compound & space group & system & functional & remark & defect formation energy [eV] \\
\hline
Ta2NbWRu2 & Cmmm & neutral Ta vacancy, 24-atom cell, from the pure elements & rMS-RPBEl & doubtful: it includes the strain energy of another functional's geometry & 2.79 \\